With HSE06-D3(BJ)//r2SCAN+rVV10 with a ωB97M-V cluster correction, we obtain for the etch step (*Ge)2GeF2 + HCl(g) → (*Ge)GeClF2 + *GeH (HCl breaking the Ge-Ge back bond; once the site has reacted with 1 F2) on Ge(100)-(2×1), with one F on each dimer atom (1.28 nm² cell) (remark: r2SCAN+rVV10 missed its lab check on barriers) a ΔE‡ relative to the adsorbed reactants of 2.01 eV, a ΔETS vs. isolated reactants of 1.71 eV, a backward activation energy Ea,b of 1.82 eV and an effective activation energy Ea,eff (greatest rise from any state to any later state) of 2.01 eV.
Calculations on the reaction O-Ni(C5H5)* + H2O + H2O → O-Ni(OH)* + CpH + H2O (co-reactant's ligand exchange; following O-H* + NiCp2 → O-Ni(C5H5)* + CpH; the grafted Ni is bonded to one O of the surface) on α-cristobalite SiO2(101) with 4.9 Q3 silanols (single Si-OH) per nm² (1.63 nm² cell) with ωB97M-V//r2SCAN+rVV10 (remark: r2SCAN+rVV10 missed its lab check on barriers; a higher saddle may lie on the way; a spin crossing wasn't calculated; the path was followed in a higher electronic state) yield a forward reaction barrier from the adsorbed state of 2.38 eV, an energy of the transition state above the separated reactants of 0.73 eV, an activation energy of the reverse reaction starting from the adsorbed products of 0.71 eV and an overall energy barrier including desorption (largest rise from any state to a later one) of 2.38 eV.
With RPBE//r2SCAN+rVV10, we obtain for the reaction NH3(g) + CH3* → NH2* + CH4(g) (exchange with a surface group; the molecule's H atom bonds to the surface group's C atom, and the rest of the molecule stays on the surface) at a surface In atom on otherwise clean (10-10)-oriented InN surface (a neighbouring N bears H, 1.61 nm² cell) (remark: not checked against measurements; the barrier may be largely the molecule's release from another site) a forward reaction barrier from the adsorbed state of 1.51 eV, an energy of the transition state above the separated reactants of 0.62 eV and a reverse activation energy from an intermediate of 1.16 eV.
With r2SCAN+rVV10, we obtain for the reaction O-AlMe(OiPr)* + H2O → O-Al(OH)(OiPr)* + CH4 (co-reactant's ligand exchange; following O-H* + AlMe2(OiPr) → O-AlMe(OiPr)* + CH4; the grafted Al is bonded to one O and one OH of the surface) on a-Ta2O5 with 4.7 OH/nm² (1.27 nm² cell) (remark: this method missed its lab check on barriers; one patch of a glass that a learned potential made) a forward reaction barrier from the adsorbed state of 0.93 eV, an energy of the transition state above the separated reactants of 0.18 eV and a reverse activation energy from an intermediate of 1.92 eV.